Simulation summary

Task: estimate the r2SCAN meta-GGA result for Mg2NiGe2 (C2/m, monoclinic).
Answer: mean Bader effective charge Q_B of Mg 1.61 e, mean Bader effective charge Q_B of Ni -0.78 e and mean Bader effective charge Q_B of Ge -1.21 e

Q: What does r2SCAN meta-GGA give for Sr2YReO6 (P21/c, monoclinic)?
A: The mean Bader effective charge Q_B of Sr is 1.62 e, the mean Bader effective charge Q_B of Y is 2.18 e, the mean Bader effective charge Q_B of Re is 2.57 e and the mean Bader effective charge Q_B of O is -1.33 e.

Q: What does r2SCAN+rVV10 give for HfSe2Cl12 (Fdd2)?
A: The mean Bader effective charge Q_B of Hf is 2.49 e, the mean Bader effective charge Q_B of Se is 1.34 e and the mean Bader effective charge Q_B of Cl is -0.43 e.

Task: estimate the r2SCAN meta-GGA result for AuGaCr4S8 (F-43m, cubic).
Answer: mean Bader effective charge Q_B of Au 0.24 e, mean Bader effective charge Q_B of Ga 1.33 e, mean Bader effective charge Q_B of Cr 1.40 e and mean Bader effective charge Q_B of S -0.90 e

Q: What does r2SCAN meta-GGA give for LiB6C (Amm2, orthorhombic)?
A: The mean Bader effective charge Q_B of Li is 0.87 e, the mean Bader effective charge Q_B of B is 0.09 e and the mean Bader effective charge Q_B of C is -1.39 e.

Q: What does r2SCAN meta-GGA give for HfNbZn6 (P4/mmm)?
A: The mean Bader effective charge Q_B of Hf is 1.38 e, the mean Bader effective charge Q_B of Nb is 0.81 e and the mean Bader effective charge Q_B of Zn is -0.37 e.

Task: estimate the r2SCAN meta-GGA result for Sr2In3Sn3 (Pmmm).
Answer: mean Bader effective charge Q_B of Sr 1.27 e, mean Bader effective charge Q_B of In -0.25 e and mean Bader effective charge Q_B of Sn -0.60 e

Task: estimate the r2SCAN meta-GGA result for Sr5Pt2Ga5 (C2/m).
Answer: mean Bader effective charge Q_B of Sr 1.33 e, mean Bader effective charge Q_B of Pt -1.62 e and mean Bader effective charge Q_B of Ga -0.68 e